DFT results

crystal & case & theory & remark & result \\
\hline
an isolated pair of neutral Zn and Re atoms & lowest electronic state found, relative to the separate atoms & scalar-relativistic MP2 & not checked against measurements & two-body interaction energy at 0.9 Å separation 267.6 eV \\
isolated neutral Ne–Ne atom pair & lowest state found, referenced to the free atoms & scalar-relativistic MP2 & the same calculation in r2SCAN missed its lab check on noble gases' repulsion below 80 eV & two-body interaction energy at 2.4 Å separation 0.048 eV; two-body interaction energy at 2.6 Å separation 0.015 eV \\
free pair of neutral rhodium and hafnium atoms & lowest state found, referenced to the free atoms & scalar-relativistic MP2 & not checked against measurements; lacks spin-orbit coupling, which matters here & two-body interaction energy at 1.1 Å separation 123.8 eV; two-body interaction energy at 1.3 Å separation 40.29 eV \\
free pair of neutral oxygen and magnesium atoms & lowest state found, referenced to the free atoms & scalar-relativistic LDA & not checked against measurements & two-body interaction energy at 1.3 Å separation 1.238 eV; two-body interaction energy at 1.4 Å separation -1.379 eV; two-body interaction energy at 1.5 Å separation -2.826 eV \\
free pair of neutral silicon and tellurium atoms & lowest state found, referenced to the free atoms & scalar-relativistic PBE0 & not checked against measurements & two-body interaction energy at 0.6 Å separation 805.7 eV; two-body interaction energy at 0.7 Å separation 492.1 eV; two-body interaction energy at 0.8 Å separation 300.6 eV; two-body interaction energy at 0.9 Å separation 188.9 eV; two-body interaction energy at 1 Å separation 123.0 eV; two-body interaction energy at 1.1 Å separation 82.20 eV \\
free pair of neutral nitrogen and platinum atoms & lowest state found, referenced to the free atoms & scalar-relativistic Hartree-Fock & not checked against measurements; lacks spin-orbit coupling, which matters here & two-body interaction energy at 1.4 Å separation 4.349 eV; two-body interaction energy at 1.5 Å separation 2.226 eV \\
free pair of neutral neon and antimony atoms & lowest state found, referenced to the free atoms & scalar-relativistic ωB97M-V & not checked against measurements & two-body interaction energy at 1.1 Å separation 56.48 eV; two-body interaction energy at 1.2 Å separation 35.79 eV; two-body interaction energy at 1.3 Å separation 23.07 eV; two-body interaction energy at 1.4 Å separation 15.20 eV; two-body interaction energy at 1.5 Å separation 10.27 eV; two-body interaction energy at 1.6 Å separation 7.145 eV \\
free pair of neutral strontium and lutetium atoms & lowest state found, referenced to the free atoms & scalar-relativistic MP2 & not checked against measurements & two-body interaction energy at 1.1 Å separation 141.2 eV; two-body interaction energy at 1.2 Å separation 92.94 eV; two-body interaction energy at 1.3 Å separation 62.62 eV; two-body interaction energy at 1.4 Å separation 42.80 eV; two-body interaction energy at 1.5 Å separation 29.60 eV; two-body interaction energy at 1.6 Å separation 20.63 eV \\
free pair of neutral tin and gold atoms & lowest state found, referenced to the free atoms & scalar-relativistic LDA & not checked against measurements & two-body interaction energy at 0.9 Å separation 504.5 eV; two-body interaction energy at 1 Å separation 319.7 eV; two-body interaction energy at 1.1 Å separation 205.6 eV; two-body interaction energy at 1.2 Å separation 133.3 eV; two-body interaction energy at 1.3 Å separation 85.24 eV; two-body interaction energy at 1.4 Å separation 54.04 eV \\
free pair of neutral krypton and indium atoms & lowest state found, referenced to the free atoms & scalar-relativistic CCSD(T) & not checked against measurements & two-body interaction energy at 0.9 Å separation 336.0 eV; two-body interaction energy at 1 Å separation 212.2 eV; two-body interaction energy at 1.1 Å separation 138.7 eV; two-body interaction energy at 1.2 Å separation 93.30 eV; two-body interaction energy at 1.3 Å separation 64.07 eV; two-body interaction energy at 1.4 Å separation 44.56 eV \\
free pair of neutral chlorine and selenium atoms & lowest state found, referenced to the free atoms & scalar-relativistic PBE0 & not checked against measurements & two-body interaction energy at 1.1 Å separation 67.44 eV; two-body interaction energy at 1.2 Å separation 42.48 eV; two-body interaction energy at 1.3 Å separation 25.80 eV; two-body interaction energy at 1.4 Å separation 14.84 eV; two-body interaction energy at 1.5 Å separation 7.757 eV; two-body interaction energy at 1.6 Å separation 3.243 eV \\
free pair of neutral fluorine and selenium atoms & lowest state found, referenced to the free atoms & scalar-relativistic PBE0 & not checked against measurements & two-body interaction energy at 0.45 Å separation 846.7 eV; two-body interaction energy at 0.5 Å separation 623.0 eV; two-body interaction energy at 0.6 Å separation 360.0 eV; two-body interaction energy at 0.7 Å separation 215.6 eV; two-body interaction energy at 0.8 Å separation 125.5 eV; two-body interaction energy at 0.9 Å separation 70.89 eV \\
an isolated pair of neutral Co and Cu atoms & lowest electronic state found, relative to the separate atoms & scalar-relativistic MP2 & not checked against measurements; less sure, as one determinant describes the pair poorly & two-body interaction energy at 0.8 Å separation 217.9 eV; two-body interaction energy at 0.9 Å separation 131.9 eV; two-body interaction energy at 1 Å separation 79.38 eV; two-body interaction energy at 1.4 Å separation 11.32 eV \\
free pair of neutral chlorine and krypton atoms & lowest state found, referenced to the free atoms & scalar-relativistic Hartree-Fock & not checked against measurements & two-body interaction energy at 0.5 Å separation 1207.0 eV; two-body interaction energy at 0.6 Å separation 681.4 eV; two-body interaction energy at 0.7 Å separation 423.0 eV; two-body interaction energy at 0.8 Å separation 280.3 eV; two-body interaction energy at 0.9 Å separation 190.1 eV; two-body interaction energy at 1 Å separation 129.1 eV \\
isolated neutral V–V atom pair & lowest state found, referenced to the free atoms & scalar-relativistic LDA & not checked against measurements & two-body interaction energy at 1.1 Å separation 23.79 eV; two-body interaction energy at 1.2 Å separation 10.21 eV; two-body interaction energy at 1.3 Å separation 2.369 eV; two-body interaction energy at 1.4 Å separation -1.920 eV; two-body interaction energy at 1.5 Å separation -4.060 eV; two-body interaction energy at 1.6 Å separation -4.758 eV \\
free pair of neutral nitrogen and tantalum atoms & lowest state found, referenced to the free atoms & scalar-relativistic Hartree-Fock & not checked against measurements; lacks spin-orbit coupling, which matters here & two-body interaction energy at 0.8 Å separation 135.3 eV; two-body interaction energy at 0.9 Å separation 77.41 eV; two-body interaction energy at 1 Å separation 43.79 eV; two-body interaction energy at 1.1 Å separation 24.04 eV; two-body interaction energy at 1.2 Å separation 12.33 eV; two-body interaction energy at 1.3 Å separation 5.380 eV \\